Pd$_{2}$IrSc$_{4}$ (space group R$\bar{3}$m, #166); r²SCAN; electron occupation of the 3d subshell per scandium atom: 1.8; occupied Sc 3d band center relative to the Fermi level: -2.21 eV; electron occupation of the 5d subshell per iridium atom: 8.1; occupied Ir 5d band center relative to the Fermi level: -2.93 eV; electron occupation of the 4d subshell per palladium atom: 9.2; occupied Pd 4d band center relative to the Fermi level: -3.90 eV
La$_{4}$CO$_{3}$ (space group P2/c, #13); r²SCAN; electron occupation of the 5d subshell per lanthanum atom: 1.6; occupied La 5d band center relative to the Fermi level: -2.95 eV; electron occupation of the 4f subshell per lanthanum atom: 0.2; occupied La 4f band center relative to the Fermi level: -2.79 eV; electron occupation of the 2p subshell per carbon atom: 3.1; occupied C 2p band center relative to the Fermi level: -1.65 eV
Sc$_{2}$AsTe (space group R3m, #160); r²SCAN; electron occupation of the 5s subshell per tellurium atom: 1.7; occupied Te 5s band center relative to the Fermi level: -12.08 eV; electron occupation of the 5p subshell per tellurium atom: 4.7; occupied Te 5p band center relative to the Fermi level: -3.70 eV
Pd$_{4}$MgTe (space group Amm2, #38); r²SCAN; electron occupation of the 4d subshell per palladium atom: 9.5; occupied Pd 4d band center relative to the Fermi level: -2.79 eV; electron occupation of the 5s subshell per tellurium atom: 1.8; occupied Te 5s band center relative to the Fermi level: -12.62 eV; electron occupation of the 5p subshell per tellurium atom: 4.1; occupied Te 5p band center relative to the Fermi level: -5.21 eV
Mg2OSe (space group Pmmn); r²SCAN; electron occupation of the 2p subshell per oxygen atom: 5.5; VBM-referenced center of mass of the occupied O 2p partial DOS: -3.59 eV; electron occupation of the 4p subshell per selenium atom: 5.4; VBM-referenced center of mass of the occupied Se 4p partial DOS: -2.03 eV
ZnAgCaF$_{6}$ (space group P4$_{2}$nm, #102); r²SCAN; electron occupation of the 4d subshell per silver atom: 9.3; VBM-referenced center of mass of the occupied Ag 4d partial DOS: -2.38 eV; electron occupation of the 3d subshell per zinc atom: 9.9; VBM-referenced center of mass of the occupied Zn 3d partial DOS: -3.52 eV; electron occupation of the 2p subshell per fluorine atom: 5.7; VBM-referenced center of mass of the occupied F 2p partial DOS: -3.05 eV
NbCa$_{2}$N$_{3}$ (space group C2/c, #15); r²SCAN; electron occupation of the 4d subshell per niobium atom: 3.0; VBM-referenced center of mass of the occupied Nb 4d partial DOS: -3.03 eV; electron occupation of the 2p subshell per nitrogen atom: 4.4; VBM-referenced center of mass of the occupied N 2p partial DOS: -2.02 eV
C$_{16}$H$_{26}$N$_{2}$S$_{2}$ (space group P$\bar{1}$, #2); r²SCAN+rVV10; electron occupation of the 3p subshell per sulfur atom: 3.8; VBM-referenced center of mass of the occupied S 3p partial DOS: -3.86 eV
LaRaLiS$_{3}$ (space group Pnma, #62); r²SCAN+rVV10; electron occupation of the 5d subshell per lanthanum atom: 1.8; electron occupation of the 4f subshell per lanthanum atom: 0.2; VBM-referenced center of mass of the occupied La 4f partial DOS: -0.68 eV; electron occupation of the 3p subshell per sulfur atom: 5.1; VBM-referenced center of mass of the occupied S 3p partial DOS: -1.12 eV
In$_{6}$NiBa (space group P4/mmm, #123); r²SCAN; electron occupation of the 5p subshell per indium atom: 2.2; occupied In 5p band center relative to the Fermi level: -3.07 eV
Al$_{3}$Hf$_{2}$Ge$_{3}$ (space group P$\bar{4}$m2, #115); r²SCAN; electron occupation of the 5d subshell per hafnium atom: 3.4; occupied Hf 5d band center relative to the Fermi level: -3.21 eV; electron occupation of the 3p subshell per aluminum atom: 2.0; occupied Al 3p band center relative to the Fermi level: -4.87 eV; electron occupation of the 4s subshell per germanium atom: 1.3; occupied Ge 4s band center relative to the Fermi level: -9.09 eV
C$_{13}$H$_{9}$FO$_{3}$ (space group P$\bar{1}$, #2); r²SCAN+rVV10; electron occupation of the 2p subshell per carbon atom: 2.7; VBM-referenced center of mass of the occupied C 2p partial DOS: -5.00 eV; electron occupation of the 1s subshell per hydrogen atom: 0.7; VBM-referenced center of mass of the occupied H 1s partial DOS: -6.15 eV; electron occupation of the 2p subshell per oxygen atom: 4.6; VBM-referenced center of mass of the occupied O 2p partial DOS: -4.59 eV